Computed values

At the Tsu-Esaki tunnelling with the PBEsol/HSE06 barrier and PBEsol band mass level, MoC/HfO$_{2}$ (2.5 nm)/SiO$_{2}$ (0.7 nm) with 2 Sc in the cap plane and 1 Nb in the contact plane shows a log10(J$_{G}$) of -6.89 A/cm².
At the Tsu-Esaki tunnelling with the PBEsol/HSE06 barrier and PBEsol band mass level, TiN/2.1-nm HfO$_{2}$/0.5-nm SiO$_{2}$ with 1 cap-plane Y, 3 oxygen-plane N and 4 contact-plane Mo atoms shows a log10(J$_{G}$) of -5.40 A/cm².
According to Tsu-Esaki tunnelling with the PBEsol/HSE06 barrier and PBEsol band mass, TiC/HfO$_{2}$/SiO$_{2}$ (t_HfO$_{2}$ = 1.9 nm, t_SiO$_{2}$ = 0.7 nm, O plane with 3 N, contact plane with 4 Al) has a log10(J$_{G}$) of -3.14 A/cm².
At the Tsu-Esaki tunnelling with the PBEsol/HSE06 barrier and PBEsol band mass level, WC on 2.2 nm HfO2 and 0.75 nm SiO2, oxygen plane with 1 C and 2 N shows a log10(J$_{G}$) of -5.44 A/cm².
According to Tsu-Esaki tunnelling with the PBEsol/HSE06 barrier and PBEsol band mass, NbN on 1.4 nm HfO2 and 0.7 nm SiO2, cap plane with 1 Sc, oxygen plane with 3 N, contact plane with 4 W, second plane with 4 C has a log10(J$_{G}$) of -2.22 A/cm².
According to Tsu-Esaki tunnelling with the PBEsol/HSE06 barrier and PBEsol band mass, ZrN/1.8 nm HfO$_{2}$/0.7 nm SiO$_{2}$ (cap plane: 1 Zr, O-plane vacancies: 3, contact-plane vacancies: 4, 2nd plane: 1 C) has a log10(J$_{G}$) of -3.06 A/cm².